Simulation summary

When a neutral Mn interstitial in MgMnTeO6 (P312) (27-atom cell, from the pure elements) is calculated with r2SCAN+rVV10 (remark: not the ground state), the formation energy E<sub>f</sub> is -0.2 eV.
When a neutral vacancy on the oxygen sublattice (site 2 of 14) in α-yttrium disilicate (P-1) (44-atom cell, from the pure elements) is calculated with PBEsol, the formation energy E<sub>f</sub> is 5.5 eV.
We ran HSE06 on a neutral copper interstitial in InGa<sub>2</sub>B<sub>2</sub>Sb<sub>5</sub> (Cm) (30-atom cell, from the pure elements) (remark: doubtful: it includes the strain energy of another functional's geometry) and found that its formation energy E<sub>f</sub> is 1.8 eV.
When a neutral boron interstitial in Ba<sub>3</sub>Ti<sub>2</sub>InO<sub>9</sub> (P-3m1) (30-atom cell, from the pure elements) is calculated with r²SCAN (remark: doubtful), the formation energy E<sub>f</sub> is -3.1 eV.
We ran HSE06 on a neutral Zn-on-In antisite in YZnIn2 (P4/mmm) (32-atom cell, from the pure elements) (remark: doubtful: it includes the strain energy of another functional's geometry) and found that its formation energy E<sub>f</sub> is 0.3 eV.
We ran PBEsol on a neutral vacancy on the nitrogen sublattice (site 1 of 6) in HfNb<sub>3</sub>V<sub>2</sub>N<sub>6</sub> (P3m1) (48-atom cell, from the pure elements) and found that its formation energy E<sub>f</sub> is 2.5 eV.
We ran PBEsol on a neutral Ni vacancy (next to 2 Al and 10 Ni) in Ni8Al (I4/mmm) (27-atom cell, Ni-rich) and found that its formation energy E<sub>f</sub> is 1.6 eV.
When a neutral C vacancy (next to 3 Ta and 3 V) in Ta4VCrC4 (R-3m) (40-atom cell, from the pure elements) is calculated with r²SCAN, the formation energy E<sub>f</sub> is 1.7 eV.
We ran HSE06 on a neutral hydrogen interstitial in Hf<sub>3</sub>Zr<sub>3</sub>NiSb<sub>2</sub> (P31m) (27-atom cell, from the pure elements) (remark: doubtful: it includes the strain energy of another functional's geometry) and found that its formation energy E<sub>f</sub> is -0.6 eV.
We ran PET-MAD-S 1.6+D3(BJ) (machine-learned potential) on neutral indium on the gallium site (site 2 of 2) in InGa<sub>2</sub>Al<sub>3</sub>Sb<sub>6</sub> (Cm) (36-atom cell, from the pure elements) and found that its formation energy E<sub>f</sub> is 0.1 eV.
When a neutral vacancy on the niobium sublattice (site 3 of 3) in TaNb<sub>3</sub>VN<sub>5</sub> (P3m1) (40-atom cell, from the pure elements) is calculated with PET-OMAD-S (machine-learned potential), the formation energy E<sub>f</sub> is 3.0 eV.
When a neutral carbon interstitial in Pt<sub>3</sub>Ag (P-6m2) (36-atom cell, Pt-rich) is calculated with r²SCAN, the formation energy E<sub>f</sub> is 1.4 eV.